First-principles data

Within WC, LiTaO3 (No. 62) (remark: doubtful: it includes the strain energy of another functional's geometry) is found to have a total energy with respect to the R3c structure of 109.1 meV/atom.